Computed values

NiAl (CsCl prototype) with Ni replaced by Co at the Σ5 [001](310) STGB (3.86 solute atoms/nm²) was studied in r²SCAN (remark: the solute's site lies off the boundary plane), where its nearest-neighbour Co–Al spacing (minimum) equals 2.39 Å, its nearest-neighbour Co–Ni spacing (minimum) equals 2.80 Å, its minimum Co-Co internuclear distance equals 2.86 Å and its normal expansion relative to the clean grain boundary equals -0.02 Å.
Within r²SCAN, substitutional Co on Al sites at the θ-CuAl2 (112)[1-10] symmetric tilt boundary (1.21 solute atoms/nm²) (remark: may include another fault beside the boundary; a lower structure may exist; a lower, rearranged form isn't counted) is found to have a nearest-neighbour Co–Al spacing (minimum) of 2.43 Å, a nearest-neighbour Co–Cu spacing (minimum) of 2.54 Å and a normal expansion relative to the clean grain boundary of -0.11 Å.